Relaxed structures from a DFT study of the bcc Mo(001) / 45.3 O atoms per nm² / bcc Mo(001) junction

They can include metastable forms and reference structures, such as a clean host or a free molecule. Learned potentials proposed many of the starting structures, and made any amorphous part.

The stack (Mo91O27), relaxed in r2SCAN under constraints:
118
Lattice="7.0454 0 0 2.8182 8.4545 0 0 0 41" pbc="T T F"
Mo 4.932 0.705 6.5
Mo 0.705 2.114 6.5
Mo 3.523 3.523 6.5
Mo 6.341 4.932 6.5
Mo 2.114 6.341 6.5
Mo 4.932 7.75 6.5
Mo 0 0 8.075
Mo 2.818 1.409 8.075
Mo 5.636 2.818 8.075
Mo 1.409 4.227 8.075
Mo 4.227 5.636 8.075
Mo 7.045 7.045 8.075
Mo 4.932 0.705 9.651
Mo 0.705 2.114 9.651
Mo 3.523 3.523 9.651
Mo 6.341 4.932 9.651
Mo 2.114 6.341 9.651
Mo 4.932 7.75 9.651
Mo 0.003 0.005 11.201
Mo 2.82 1.41 11.211
Mo 5.639 2.82 11.199
Mo 8.451 4.232 11.193
Mo 4.228 5.643 11.24
Mo 7.051 7.048 11.239
Mo 4.929 0.702 12.82
Mo 0.709 2.109 12.791
Mo 3.528 3.531 12.804
Mo 6.34 4.923 12.796
Mo 9.15 6.338 12.803
Mo 4.936 7.754 12.846
Mo 2.819 1.443 14.334
Mo 5.662 2.798 14.295
Mo 1.443 4.211 14.274
Mo 9.825 8.453 14.308
Mo 4.25 5.68 14.477
Mo 7.012 7.039 14.506
Mo 6.264 4.899 15.939
Mo 3.663 3.657 16.048
Mo 2.127 6.231 16.04
Mo 4.859 8.005 16.131
Mo 4.819 0.603 16.179
Mo 0.724 1.945 16.24
O 5.673 2.697 16.348
O 1.643 4.109 16.296
O 9.631 8.447 16.331
O 2.857 1.579 16.412
Mo 4.472 5.915 17.782
Mo 6.861 7.061 17.759
O 6.269 5.1 17.884
O 3.75 3.989 17.981
O 8.791 6.27 17.95
O 4.864 0.451 18.202
O 7.59 1.693 18.239
O 5.025 7.883 18.222
O 2.794 7.838 19.631
Mo 1.474 0.738 19.75
Mo 6.138 1.19 19.721
O 2.857 2.006 19.824
O 5.406 2.881 19.792
O 4.14 5.643 19.806
O 7.105 6.847 19.777
Mo 3.713 3.621 19.872
O 1.828 4.43 19.997
Mo 8.89 6.202 19.999
O 7.486 1.456 21.125
O 5.046 0.502 21.365
O 5.129 7.949 21.415
O 3.892 4.049 21.732
O 6.44 5.183 21.678
O 2.631 6.427 21.755
Mo 7.002 7.151 21.755
Mo 4.611 5.976 21.92
O 3.209 1.568 23.33
O 0.085 0.036 23.38
Mo 5.082 0.692 23.448
O 5.629 2.989 23.406
O 1.696 4.54 23.432
Mo 5.144 8.016 23.535
Mo 6.468 5.076 23.643
Mo 3.765 3.826 23.677
Mo 2.301 6.513 23.706
O 0.859 2.266 24.995
Mo 4.41 5.847 25.235
Mo 7.205 7.227 25.2
Mo 0.16 0.21 25.37
Mo 3.006 1.598 25.355
Mo 5.819 2.974 25.392
Mo 1.597 4.394 25.421
Mo 5.101 0.886 26.883
Mo 3.706 3.697 26.914
Mo 6.517 5.098 26.905
Mo 2.288 6.515 26.897
Mo 5.114 7.936 26.875
Mo 0.891 2.285 27.059
Mo 0.184 0.172 28.524
Mo 3 1.587 28.518
Mo 5.811 2.996 28.525
Mo 1.582 4.413 28.536
Mo 4.406 5.816 28.482
Mo 7.223 7.228 28.477
Mo 5.111 0.882 30.083
Mo 0.883 2.291 30.083
Mo 3.702 3.7 30.083
Mo 6.52 5.109 30.083
Mo 2.293 6.518 30.083
Mo 5.111 7.927 30.083
Mo 0.179 0.177 31.658
Mo 2.997 1.586 31.658
Mo 5.815 2.996 31.658
Mo 1.588 4.405 31.658
Mo 4.406 5.814 31.658
Mo 7.224 7.223 31.658
Mo 5.111 0.882 33.234
Mo 0.883 2.291 33.234
Mo 3.702 3.7 33.234
Mo 6.52 5.109 33.234
Mo 2.293 6.518 33.234
Mo 5.111 7.927 33.234

The stack (Mo88O27), relaxed in r2SCAN under constraints:
115
Lattice="7.0454 0 0 2.8182 8.4545 0 0 0 41" pbc="T T F"
Mo 4.932 0.705 6.5
Mo 0.705 2.114 6.5
Mo 3.523 3.523 6.5
Mo 6.341 4.932 6.5
Mo 2.114 6.341 6.5
Mo 4.932 7.75 6.5
Mo 0 0 8.075
Mo 2.818 1.409 8.075
Mo 5.636 2.818 8.075
Mo 1.409 4.227 8.075
Mo 4.227 5.636 8.075
Mo 7.045 7.045 8.075
Mo 4.932 0.705 9.651
Mo 0.705 2.114 9.651
Mo 3.523 3.523 9.651
Mo 6.341 4.932 9.651
Mo 2.114 6.341 9.651
Mo 4.932 7.75 9.651
Mo 7.046 0.011 11.242
Mo 2.83 1.418 11.192
Mo 5.638 2.818 11.205
Mo 1.407 4.221 11.19
Mo 4.216 5.628 11.184
Mo 7.045 7.043 11.207
Mo 4.938 0.71 12.833
Mo 3.516 3.513 12.816
Mo 6.358 4.926 12.803
Mo 2.115 6.342 12.793
Mo 4.929 7.76 12.822
Mo 7.737 2.121 12.854
Mo 2.788 1.345 14.32
Mo 5.666 2.79 14.324
Mo 8.395 4.275 14.292
Mo 4.212 5.642 14.259
Mo 7.094 7.067 14.299
Mo 0.021 0.006 14.51
Mo 9.177 6.412 16.05
Mo 4.945 7.534 16.043
Mo 6.186 5.072 16.131
Mo 5.106 0.807 16.184
Mo 0.731 2.024 16.153
O 2.835 1.111 16.302
O 5.841 2.816 16.347
O 8.177 4.414 16.285
O 4.077 5.649 16.282
O 7.161 7.145 16.344
Mo 2.904 8.425 17.847
O 9.212 6.582 18.025
O 4.701 7.662 18.002
O 6.098 5.039 18.055
O 0.795 1.865 18.222
O 5.279 0.79 18.318
O 2.806 0.937 19.68
O 8.256 4.437 19.745
O 7.046 6.855 19.793
Mo 4.624 1.666 19.897
Mo 1.579 2.559 19.869
O 3.355 3.147 19.924
O 5.768 3.056 19.915
Mo 6.071 5.103 19.896
O 3.072 8.013 19.884
O 4.135 5.739 19.999
Mo 9.029 6.261 19.974
Mo 5.087 7.439 20.008
O 4.938 0.893 21.433
O 1.021 2.157 21.473
O 6.317 5.07 21.706
O 8.94 6.307 21.732
O 5.235 7.72 21.744
O 6.831 0.037 23.341
O 2.961 1.433 23.372
O 6.021 2.704 23.378
O 8.355 4.25 23.426
O 4.439 5.944 23.462
Mo 4.916 0.746 23.617
Mo 0.924 2.056 23.581
Mo 6.43 5.072 23.649
Mo 9.059 6.33 23.674
Mo 5.167 7.889 23.693
Mo 7.143 7.125 25.225
Mo 0.079 0.075 25.355
Mo 2.926 1.472 25.407
Mo 5.788 2.834 25.362
Mo 1.474 4.294 25.427
Mo 4.349 5.747 25.429
Mo 5.04 0.763 26.904
Mo 0.788 2.181 26.894
Mo 3.629 3.584 26.9
Mo 6.454 4.996 26.892
Mo 2.229 6.403 26.915
Mo 5.04 7.817 26.897
Mo 0.111 0.07 28.496
Mo 2.935 1.483 28.517
Mo 5.746 2.885 28.507
Mo 1.513 4.291 28.519
Mo 4.319 5.694 28.529
Mo 7.155 7.104 28.481
Mo 5.037 0.77 30.065
Mo 0.81 2.179 30.065
Mo 3.628 3.588 30.065
Mo 6.446 4.997 30.065
Mo 2.219 6.406 30.065
Mo 5.037 7.815 30.065
Mo 0.105 0.065 31.641
Mo 2.924 1.474 31.641
Mo 5.742 2.883 31.641
Mo 1.514 4.293 31.641
Mo 4.333 5.702 31.641
Mo 7.151 7.111 31.641
Mo 5.037 0.77 33.216
Mo 0.81 2.179 33.216
Mo 3.628 3.588 33.216
Mo 6.446 4.997 33.216
Mo 2.219 6.406 33.216
Mo 5.037 7.815 33.216

The stack (Mo93O27), relaxed in r2SCAN under constraints:
120
Lattice="7.0454 0 0 2.8182 8.4545 0 0 0 41" pbc="T T F"
Mo 4.932 0.705 6.5
Mo 0.705 2.114 6.5
Mo 3.523 3.523 6.5
Mo 6.341 4.932 6.5
Mo 2.114 6.341 6.5
Mo 4.932 7.75 6.5
Mo 0 0 8.075
Mo 2.818 1.409 8.075
Mo 5.636 2.818 8.075
Mo 1.409 4.227 8.075
Mo 4.227 5.636 8.075
Mo 7.045 7.045 8.075
Mo 4.932 0.705 9.651
Mo 0.705 2.114 9.651
Mo 3.523 3.523 9.651
Mo 6.341 4.932 9.651
Mo 2.114 6.341 9.651
Mo 4.932 7.75 9.651
Mo 2.813 1.409 11.2
Mo 5.635 2.817 11.204
Mo 8.452 4.23 11.203
Mo 4.225 5.638 11.24
Mo 7.045 7.044 11.244
Mo 2.819 8.449 11.196
Mo 4.926 0.691 12.811
Mo 0.704 2.113 12.779
Mo 3.525 3.53 12.801
Mo 6.34 4.932 12.835
Mo 2.12 6.346 12.807
Mo 4.935 7.757 12.839
Mo 7.005 0.012 14.293
Mo 2.801 1.422 14.29
Mo 5.629 2.798 14.287
Mo 1.447 4.223 14.301
Mo 4.263 5.662 14.513
Mo 7.03 6.999 14.521
Mo 4.769 0.561 16.09
Mo 7.702 2.218 16.101
Mo 3.679 3.657 16.065
Mo 6.428 4.697 16.121
Mo 2.161 6.367 16.074
Mo 4.995 7.842 16.101
O 6.845 0.094 16.313
O 2.759 1.511 16.346
O 5.59 2.655 16.343
O 1.651 4.157 16.337
Mo 6.78 6.809 17.792
Mo 4.467 5.724 17.853
O 2.429 6.34 18.034
O 4.761 0.259 18.055
O 7.717 2.229 18.149
O 3.764 3.751 18.066
O 4.976 7.776 18.144
O 6.377 4.804 18.194
Mo 1.417 1.17 19.6
Mo 7.187 3.339 19.714
O 5.488 2.379 19.875
Mo 3.546 3.379 19.882
O 1.743 4.474 19.904
O 4.091 5.543 19.921
O 7.127 6.891 19.856
O 2.819 8.374 19.911
Mo 5.112 0.372 19.972
O 3.257 1.406 20.011
Mo 9.159 6.484 20.028
O 0.812 2.211 21.218
O 6.482 4.679 21.482
O 3.843 3.676 21.711
O 5.177 7.527 21.75
O 4.918 0.205 21.891
O 2.634 6.244 21.913
Mo 7 6.665 21.924
Mo 4.649 5.572 22.005
Mo 0.794 2.203 23.09
O 0.352 0.288 23.413
O 2.718 1.557 23.398
O 5.722 2.522 23.387
O 1.848 3.983 23.431
Mo 6.588 4.522 23.583
Mo 3.878 3.406 23.709
Mo 5.202 0.101 23.83
Mo 5.106 7.657 23.752
Mo 2.213 6.064 23.873
O 0.997 1.962 25.171
Mo 4.487 5.43 25.288
Mo 3.08 1.18 25.437
Mo 7.236 6.745 25.391
Mo 5.834 2.563 25.479
Mo 1.682 4.009 25.507
Mo 3.029 8.191 25.477
Mo 5.156 0.456 27.015
Mo 3.769 3.282 27.004
Mo 6.547 4.671 26.996
Mo 2.342 6.093 27.021
Mo 5.163 7.504 27.003
Mo 0.94 1.868 27.209
Mo 3.057 1.159 28.614
Mo 5.862 2.568 28.625
Mo 1.632 3.981 28.637
Mo 4.453 5.387 28.592
Mo 7.27 6.799 28.601
Mo 3.056 8.199 28.631
Mo 5.162 0.452 30.194
Mo 0.935 1.861 30.194
Mo 3.753 3.27 30.194
Mo 6.571 4.679 30.194
Mo 2.344 6.088 30.194
Mo 5.162 7.497 30.194
Mo 3.048 1.157 31.769
Mo 5.867 2.566 31.769
Mo 1.639 3.975 31.769
Mo 4.458 5.384 31.769
Mo 7.276 6.793 31.769
Mo 3.048 8.202 31.769
Mo 5.162 0.452 33.345
Mo 0.935 1.861 33.345
Mo 3.753 3.27 33.345
Mo 6.571 4.679 33.345
Mo 2.344 6.088 33.345
Mo 5.162 7.497 33.345

The stack (Mo94O27), relaxed in r2SCAN under constraints:
121
Lattice="7.0454 0 0 2.8182 8.4545 0 0 0 41" pbc="T T F"
Mo 4.932 0.705 6.5
Mo 0.705 2.114 6.5
Mo 3.523 3.523 6.5
Mo 6.341 4.932 6.5
Mo 2.114 6.341 6.5
Mo 4.932 7.75 6.5
Mo 0 0 8.075
Mo 2.818 1.409 8.075
Mo 5.636 2.818 8.075
Mo 1.409 4.227 8.075
Mo 4.227 5.636 8.075
Mo 7.045 7.045 8.075
Mo 4.932 0.705 9.651
Mo 0.705 2.114 9.651
Mo 3.523 3.523 9.651
Mo 6.341 4.932 9.651
Mo 2.114 6.341 9.651
Mo 4.932 7.75 9.651
Mo 0.002 0.002 11.199
Mo 2.82 1.411 11.207
Mo 5.641 2.82 11.2
Mo 8.449 4.233 11.2
Mo 4.226 5.638 11.242
Mo 7.049 7.046 11.241
Mo 4.935 0.704 12.804
Mo 0.706 2.111 12.788
Mo 3.524 3.53 12.815
Mo 6.339 4.92 12.826
Mo 9.149 6.339 12.8
Mo 4.943 7.754 12.833
Mo 7.015 0.007 14.288
Mo 2.831 1.431 14.303
Mo 5.66 2.812 14.299
Mo 1.443 4.214 14.3
Mo 4.228 5.691 14.482
Mo 7.011 7.031 14.511
Mo 6.172 4.941 16.042
Mo 4.843 0.58 16.086
Mo 3.664 3.671 16.103
Mo 2.092 6.233 16.054
Mo 4.857 7.957 16.107
Mo 0.795 1.969 16.15
O 6.872 0.061 16.321
O 1.635 4.131 16.323
O 2.919 1.578 16.353
O 5.739 2.757 16.353
Mo 4.381 5.865 17.849
Mo 6.794 7.005 17.832
O 6.191 5.041 18.044
O 8.998 6.369 18.011
O 4.813 0.436 18.069
O 3.672 3.959 18.055
O 0.811 1.865 18.197
O 4.925 7.858 18.166
O 8.264 4.269 19.638
Mo 1.254 0.591 19.698
O 3.065 1.678 19.654
Mo 6.872 2.589 19.739
Mo 5.024 0.9 19.913
Mo 3.23 3.786 19.978
O 4.027 5.733 20.015
Mo 9.037 6.143 19.993
O 7.164 7.166 19.996
O 5.055 2.929 20.186
O 9.485 8.127 20.155
Mo 2.273 1.867 21.49
O 7.479 2.638 21.663
Mo 8.417 4.406 21.704
O 4.829 7.97 21.699
O 4.381 0.774 21.841
O 3.439 4.235 22.031
O 6.36 5.179 21.994
O 8.746 6.468 22.032
Mo 4.392 6.027 22.141
Mo 6.699 7.215 22.176
O 2.62 1.559 23.573
O 6.727 0.19 23.707
O 5.251 3.11 23.771
O 8.471 4.652 23.796
Mo 4.628 0.868 23.915
Mo 4.717 8.012 23.874
Mo 5.976 5.222 24.027
Mo 3.472 4.054 24.107
Mo 9.111 6.667 24.065
O 7.596 2.412 25.371
Mo 6.854 7.337 25.565
Mo 6.847 0.344 25.733
Mo 2.616 1.712 25.676
Mo 4.04 5.984 25.722
Mo 5.439 3.096 25.775
Mo 8.295 4.51 25.814
Mo 4.746 1.018 27.244
Mo 4.762 8.096 27.238
Mo 3.334 3.824 27.282
Mo 6.158 5.241 27.277
Mo 8.971 6.658 27.273
Mo 7.568 2.43 27.437
Mo 6.864 7.366 28.849
Mo 6.866 0.308 28.896
Mo 2.643 1.725 28.876
Mo 5.455 3.128 28.899
Mo 8.264 4.551 28.915
Mo 4.045 5.952 28.864
Mo 4.749 1.022 30.452
Mo 7.567 2.431 30.452
Mo 3.34 3.84 30.452
Mo 6.158 5.249 30.452
Mo 8.976 6.658 30.452
Mo 4.749 8.068 30.452
Mo 6.862 0.318 32.028
Mo 2.635 1.727 32.028
Mo 5.453 3.136 32.028
Mo 8.271 4.545 32.028
Mo 4.044 5.954 32.028
Mo 6.862 7.363 32.028
Mo 4.749 1.022 33.603
Mo 7.567 2.431 33.603
Mo 3.34 3.84 33.603
Mo 6.158 5.249 33.603
Mo 8.976 6.658 33.603
Mo 4.749 8.068 33.603

The stack (Mo89O27), relaxed in r2SCAN under constraints:
116
Lattice="7.0454 0 0 2.8182 8.4545 0 0 0 41" pbc="T T F"
Mo 4.932 0.705 6.5
Mo 0.705 2.114 6.5
Mo 3.523 3.523 6.5
Mo 6.341 4.932 6.5
Mo 2.114 6.341 6.5
Mo 4.932 7.75 6.5
Mo 0 0 8.075
Mo 2.818 1.409 8.075
Mo 5.636 2.818 8.075
Mo 1.409 4.227 8.075
Mo 4.227 5.636 8.075
Mo 7.045 7.045 8.075
Mo 4.932 0.705 9.651
Mo 0.705 2.114 9.651
Mo 3.523 3.523 9.651
Mo 6.341 4.932 9.651
Mo 2.114 6.341 9.651
Mo 4.932 7.75 9.651
Mo 0.001 0.003 11.24
Mo 2.829 1.417 11.179
Mo 5.636 2.815 11.199
Mo 8.45 4.223 11.193
Mo 4.214 5.629 11.202
Mo 7.044 7.041 11.21
Mo 4.934 0.708 12.812
Mo 7.742 2.118 12.818
Mo 3.519 3.524 12.816
Mo 6.356 4.932 12.816
Mo 2.116 6.339 12.82
Mo 4.927 7.746 12.834
Mo 2.795 1.351 14.269
Mo 5.666 2.83 14.292
Mo 8.397 4.265 14.303
Mo 4.216 5.645 14.333
Mo 7.085 7.04 14.311
Mo 2.829 8.446 14.49
Mo 0.701 2.055 16.035
Mo 5.093 0.877 16.065
Mo 4.924 7.556 16.088
O 2.795 1.126 16.241
Mo 6.226 5.109 16.189
Mo 2.127 6.372 16.155
O 5.839 2.904 16.313
O 8.207 4.422 16.304
O 7.147 7.129 16.34
O 4.12 5.631 16.391
Mo 2.793 8.357 17.769
O 0.766 1.805 17.964
O 4.663 7.846 18.046
O 5.266 0.801 18.05
O 9.067 6.598 18.215
O 6.528 5.179 18.315
O 1.654 3.948 19.617
O 3.074 1.483 19.748
Mo 1.152 1.976 19.841
Mo 7.885 5.832 19.777
O 6.939 7.62 19.837
O 7.104 0.26 19.91
O 5.956 2.8 19.876
Mo 5.032 1.005 20.025
Mo 5.663 4.728 19.98
O 4.549 6.155 19.961
Mo 5.002 8.144 20.044
O 3.947 4.083 21.286
Mo 2.241 4.373 21.412
O 6.792 5.143 21.455
O 9.075 6.298 21.601
O 1.294 2.596 21.721
O 5.009 0.92 21.777
O 5.151 8.137 21.842
O 6.93 0.188 23.401
O 1.649 4.537 23.399
O 3.126 1.648 23.534
O 6.34 3.067 23.483
O 4.849 6.084 23.451
Mo 6.65 5.205 23.679
Mo 9.136 6.61 23.682
Mo 5.04 0.847 23.767
Mo 1.133 2.125 23.766
Mo 5.299 8.119 23.758
Mo 0.263 0.226 25.43
Mo 4.562 5.928 25.44
Mo 7.341 7.296 25.375
Mo 6.007 3.03 25.455
Mo 1.702 4.492 25.482
Mo 3.116 1.655 25.565
Mo 6.647 5.167 26.942
Mo 5.237 0.938 27.008
Mo 0.981 2.364 26.984
Mo 3.83 3.768 26.974
Mo 2.418 6.568 26.974
Mo 5.223 7.972 26.977
Mo 0.299 0.242 28.57
Mo 3.128 1.653 28.613
Mo 5.939 3.065 28.588
Mo 1.708 4.466 28.589
Mo 4.513 5.867 28.593
Mo 7.346 7.272 28.567
Mo 5.231 0.941 30.143
Mo 1.004 2.35 30.143
Mo 3.822 3.759 30.143
Mo 6.64 5.168 30.143
Mo 2.413 6.578 30.143
Mo 5.231 7.987 30.143
Mo 0.299 0.237 31.718
Mo 3.118 1.646 31.718
Mo 5.936 3.055 31.718
Mo 1.708 4.464 31.718
Mo 4.527 5.873 31.718
Mo 7.345 7.282 31.718
Mo 5.231 0.941 33.294
Mo 1.004 2.35 33.294
Mo 3.822 3.759 33.294
Mo 6.64 5.168 33.294
Mo 2.413 6.578 33.294
Mo 5.231 7.987 33.294

The stack (Mo91O27, net moment 7.5 μB), relaxed in r2SCAN under constraints:
118
Lattice="7.0454 0 0 2.8182 8.4545 0 0 0 41" pbc="T T F"
Mo 4.932 0.705 6.5
Mo 0.705 2.114 6.5
Mo 3.523 3.523 6.5
Mo 6.341 4.932 6.5
Mo 2.114 6.341 6.5
Mo 4.932 7.75 6.5
Mo 0 0 8.075
Mo 2.818 1.409 8.075
Mo 5.636 2.818 8.075
Mo 1.409 4.227 8.075
Mo 4.227 5.636 8.075
Mo 7.045 7.045 8.075
Mo 4.932 0.705 9.651
Mo 0.705 2.114 9.651
Mo 3.523 3.523 9.651
Mo 6.341 4.932 9.651
Mo 2.114 6.341 9.651
Mo 4.932 7.75 9.651
Mo 0.012 0.005 11.184
Mo 2.821 1.41 11.189
Mo 5.633 2.818 11.19
Mo 8.442 4.223 11.19
Mo 4.229 5.633 11.244
Mo 7.044 7.048 11.241
Mo 4.913 0.704 12.807
Mo 0.706 2.114 12.8
Mo 3.538 3.527 12.813
Mo 6.344 4.932 12.825
Mo 9.157 6.341 12.833
Mo 4.933 7.747 12.828
Mo 2.847 1.393 14.272
Mo 5.606 2.832 14.27
Mo 1.436 4.257 14.288
Mo 9.835 8.436 14.267
Mo 4.252 5.658 14.519
Mo 7.023 7.028 14.511
Mo 4.959 0.572 16.043
Mo 3.519 3.642 16.055
Mo 6.365 4.813 16.09
Mo 2.142 6.343 16.054
Mo 4.885 7.864 16.092
O 3.058 1.395 16.279
O 5.417 2.822 16.277
O 1.504 4.35 16.312
O 9.793 8.36 16.287
Mo 4.411 5.761 17.825
Mo 6.764 6.897 17.771
O 4.856 0.272 17.998
O 3.658 3.835 18.03
O 2.33 6.343 18.037
O 6.296 4.939 18.129
O 4.961 7.787 18.142
O 0.795 2.151 18.404
Mo 1.488 1.116 19.828
O 7.113 7.005 19.845
Mo 5.163 0.471 19.921
O 3.332 1.43 19.918
O 5.522 2.596 19.887
Mo 3.492 3.471 19.911
O 4.066 5.568 19.906
Mo 7.335 3.192 19.992
O 1.694 4.5 19.965
Mo 9.115 6.523 20.019
O 2.858 8.338 19.957
O 0.839 2.079 21.412
O 6.487 4.794 21.602
O 5.167 7.634 21.744
O 4.932 0.285 21.847
O 3.798 3.764 21.791
O 2.644 6.275 21.875
Mo 7.003 6.798 21.939
Mo 4.613 5.657 22.007
O 5.607 2.736 23.545
O 1.685 4.298 23.544
O 3.168 1.298 23.571
O 2.89 8.256 23.581
Mo 6.477 4.792 23.674
Mo 5.051 0.471 23.787
Mo 3.748 3.595 23.769
Mo 5.143 7.724 23.774
Mo 2.328 6.271 23.851
O 0.871 2.058 25.168
Mo 4.414 5.574 25.364
Mo 7.208 6.945 25.373
Mo 5.811 2.724 25.542
Mo 1.589 4.137 25.541
Mo 2.994 1.344 25.563
Mo 2.985 8.398 25.567
Mo 6.511 4.852 27.043
Mo 5.098 0.641 27.074
Mo 3.699 3.455 27.063
Mo 2.286 6.274 27.053
Mo 5.111 7.684 27.063
Mo 0.877 2.046 27.23
Mo 4.402 5.563 28.643
Mo 7.218 6.974 28.647
Mo 2.996 1.339 28.693
Mo 5.805 2.746 28.691
Mo 1.577 4.163 28.694
Mo 2.997 8.375 28.699
Mo 5.105 0.634 30.25
Mo 0.878 2.044 30.25
Mo 3.696 3.453 30.25
Mo 6.514 4.862 30.25
Mo 2.287 6.271 30.25
Mo 5.105 7.68 30.25
Mo 2.991 1.339 31.826
Mo 5.809 2.748 31.826
Mo 1.582 4.157 31.826
Mo 4.4 5.566 31.826
Mo 7.218 6.975 31.826
Mo 2.991 8.384 31.826
Mo 5.105 0.634 33.401
Mo 0.878 2.044 33.401
Mo 3.696 3.453 33.401
Mo 6.514 4.862 33.401
Mo 2.287 6.271 33.401
Mo 5.105 7.68 33.401

The stack (Mo92O27, net moment 2 μB), relaxed in r2SCAN under constraints:
119
Lattice="7.0454 0 0 2.8182 8.4545 0 0 0 41" pbc="T T F"
Mo 4.932 0.705 6.5
Mo 0.705 2.114 6.5
Mo 3.523 3.523 6.5
Mo 6.341 4.932 6.5
Mo 2.114 6.341 6.5
Mo 4.932 7.75 6.5
Mo 0 0 8.075
Mo 2.818 1.409 8.075
Mo 5.636 2.818 8.075
Mo 1.409 4.227 8.075
Mo 4.227 5.636 8.075
Mo 7.045 7.045 8.075
Mo 4.932 0.705 9.651
Mo 0.705 2.114 9.651
Mo 3.523 3.523 9.651
Mo 6.341 4.932 9.651
Mo 2.114 6.341 9.651
Mo 4.932 7.75 9.651
Mo 2.817 1.407 11.195
Mo 5.637 2.816 11.206
Mo 1.41 4.227 11.199
Mo 4.228 5.636 11.24
Mo 7.047 7.04 11.244
Mo 2.822 8.447 11.198
Mo 4.928 0.691 12.81
Mo 7.748 2.12 12.784
Mo 3.528 3.527 12.795
Mo 6.333 4.931 12.844
Mo 2.122 6.337 12.808
Mo 4.928 7.756 12.827
Mo 7.012 0.013 14.299
Mo 2.795 1.427 14.283
Mo 5.636 2.792 14.304
Mo 1.447 4.211 14.293
Mo 4.258 5.643 14.519
Mo 7.028 6.985 14.514
Mo 4.746 0.579 16.065
Mo 3.62 3.65 16.056
Mo 6.47 4.667 16.131
Mo 9.147 6.438 16.058
Mo 5.001 7.827 16.072
Mo 7.671 2.187 16.159
O 6.797 0.073 16.325
O 2.717 1.491 16.334
O 1.571 4.092 16.332
O 5.549 2.656 16.367
Mo 4.568 5.747 17.744
Mo 6.865 6.865 17.827
O 4.697 0.384 18.001
O 3.659 3.923 18
O 8.936 6.336 18.018
O 4.979 7.706 18.097
O 7.658 2.101 18.247
O 6.361 4.8 18.185
Mo 6.96 3.155 19.744
O 2.925 1.651 19.831
O 4.158 5.694 19.823
Mo 4.951 0.77 19.885
Mo 1.12 1.049 19.943
Mo 3.304 3.773 19.924
O 8.428 4.35 19.923
O 7.201 7.129 19.896
O 9.564 8.201 19.906
O 5.125 2.797 19.953
Mo 2.158 6.175 20.009
O 7.586 2.144 21.319
O 4.769 7.929 21.576
O 6.092 5.082 21.734
O 4.645 0.486 21.787
O 3.506 3.967 21.845
Mo 4.254 5.918 21.918
O 8.619 6.432 21.863
Mo 6.647 7.058 21.995
O 2.829 1.522 23.536
O 9.577 8.417 23.532
O 5.275 2.963 23.562
O 8.371 4.456 23.573
Mo 4.777 7.923 23.656
Mo 4.69 0.663 23.754
Mo 3.392 3.79 23.784
Mo 6.113 4.992 23.764
Mo 8.938 6.442 23.84
O 7.567 2.202 25.159
Mo 4.051 5.77 25.367
Mo 6.845 7.141 25.35
Mo 6.852 0.123 25.53
Mo 2.627 1.537 25.535
Mo 5.448 2.914 25.554
Mo 8.272 4.318 25.559
Mo 8.972 6.441 27.043
Mo 4.748 7.863 27.032
Mo 4.742 0.805 27.053
Mo 3.342 3.619 27.066
Mo 6.147 5.031 27.053
Mo 7.564 2.214 27.22
Mo 4.04 5.741 28.636
Mo 6.857 7.151 28.632
Mo 6.863 0.098 28.684
Mo 2.635 1.513 28.681
Mo 5.444 2.921 28.683
Mo 8.261 4.339 28.689
Mo 4.745 0.808 30.239
Mo 7.563 2.217 30.239
Mo 3.336 3.626 30.239
Mo 6.154 5.035 30.239
Mo 8.972 6.444 30.239
Mo 4.745 7.853 30.239
Mo 6.859 0.103 31.815
Mo 2.631 1.512 31.815
Mo 5.449 2.921 31.815
Mo 8.268 4.33 31.815
Mo 4.04 5.739 31.815
Mo 6.859 7.148 31.815
Mo 4.745 0.808 33.39
Mo 7.563 2.217 33.39
Mo 3.336 3.626 33.39
Mo 6.154 5.035 33.39
Mo 8.972 6.444 33.39
Mo 4.745 7.853 33.39

One of the parted halves (Mo48O17), relaxed in r2SCAN with the first 18 atoms held:
65
Lattice="7.0454 0 0 2.8182 8.4545 0 0 0 41" pbc="T T F"
Mo 4.932 0.705 6.5
Mo 0.705 2.114 6.5
Mo 3.523 3.523 6.5
Mo 6.341 4.932 6.5
Mo 2.114 6.341 6.5
Mo 4.932 7.75 6.5
Mo 0 0 8.075
Mo 2.818 1.409 8.075
Mo 5.636 2.818 8.075
Mo 1.409 4.227 8.075
Mo 4.227 5.636 8.075
Mo 7.045 7.045 8.075
Mo 4.932 0.705 9.651
Mo 0.705 2.114 9.651
Mo 3.523 3.523 9.651
Mo 6.341 4.932 9.651
Mo 2.114 6.341 9.651
Mo 4.932 7.75 9.651
Mo 0.009 0.006 11.187
Mo 2.82 1.41 11.196
Mo 5.634 2.818 11.194
Mo 8.443 4.222 11.205
Mo 4.229 5.631 11.237
Mo 7.043 7.046 11.236
Mo 4.909 0.702 12.805
Mo 7.75 2.117 12.81
Mo 3.533 3.524 12.825
Mo 6.348 4.929 12.808
Mo 9.156 6.335 12.845
Mo 4.935 7.752 12.805
Mo 2.847 1.403 14.285
Mo 5.605 2.815 14.265
Mo 1.439 4.273 14.325
Mo 9.824 8.424 14.267
Mo 4.249 5.65 14.471
Mo 7.028 7.039 14.479
Mo 4.982 0.554 16.04
Mo 6.342 4.821 15.965
Mo 4.827 7.865 15.994
Mo 3.494 3.691 16.137
Mo 2.179 6.354 16.171
O 3.078 1.38 16.307
O 5.356 2.861 16.27
O 9.78 8.385 16.292
O 1.502 4.413 16.374
O 7.543 2.248 17.632
Mo 6.709 6.931 17.697
Mo 4.264 5.797 17.865
O 5.048 0.096 18.01
O 6.185 4.938 17.979
O 4.867 7.834 18.003
O 3.567 3.934 18.135
Mo 1.413 1.279 18.965
Mo 7.111 3.364 19.157
Mo 8.872 6.908 19.174
O 8.348 4.884 19.441
O 3.31 1.528 19.496
O 3.528 6.083 19.572
O 6.996 0.255 19.716
O 6.995 7.167 19.723
Mo 2.512 3.353 19.982
Mo 5.013 0.671 20.115
O 5.764 2.588 20.08
O 4.891 0.33 21.734
O 2.613 3.379 21.651
